Simulation summary

- Ca3Ga2Te2O12 (P1): r²SCAN average volume per atom 11.6 Å^3/atom
- Sr7CuBi2 (Cmc21): r2SCAN+rVV10 ΔEf -0.53 eV per atom
- GaAl3P4 (P63mc): HSE calculated lowest direct bandgap 2.21 eV, calculated electronic band gap Eg with SOC included 2.18 eV, density 2.78 g cm⁻³, signed distance to the hull of all other phases (positive above) 8 meV atom⁻¹
- cubic Na2FeO4 (Fd-3m, #227): r2SCAN+U largest atomic magnetic moment 1.37 μ_B, saturation magnetization 0.00 T, energy advantage of parallel spin alignment over the best alternative arrangement -31 meV per magnetic atom
- rhombohedral KTbS2 (R-3m, #166): B3LYP ΔEf -2.18 eV per atom
- Ag3Al2Si3BO12 (P21): HSE calculated energy gap 4.09 eV
- monoclinic Tl8HfMo6O24(010) surface (C2/m, #12): r²SCAN surface formation energy 0.18 J/m2
- triclinic WO3: r²SCAN K0 42 GPa [expt.: WO3 (P21/c): bulk modulus 27 GPa]
- HfV2O6 (C2/m): r2SCAN+U+rVV10 K0 61 GPa
- tetragonal AlPaBr4Cl4 (I-4, #82): HSE calculated energy gap 3.49 eV
- monoclinic AgCu2O4 (C2/m, #12): r²SCAN ΔEf -0.42 eV per atom
- Pd2Cu12AgAu9 (P4mm), (001) surface, slab: large: RPBE adsorption energy of atomic oxygen at the GGA-RPBE level 2.66 eV, RPBE Ead(OOH) 4.31 eV, energy of adsorption of O minus that of OOH using the Hammer–Hansen–Nørskov revised PBE (RPBE) functional -1.65 eV
- monoclinic Cu2Ga2TeS3 (C2, #5): DD-r2SCANH with spin-orbit coupling energy by which the lowest direct gap exceeds the band gap with the DD-r2SCANH functional 0.00 eV
- monoclinic ordered Cd0.75Zn0.25P2 (P21, #4): r²SCAN r2SCAN electronic dielectric constant 8.97
- tetragonal Cs2MgGeSe4 (I-42m, #121): HSE06+D3 ΔEf -1.13 eV per atom
- tetragonal MgTa4C5(310) surface (I4/m, #87): r²SCAN electron work function 3.75 eV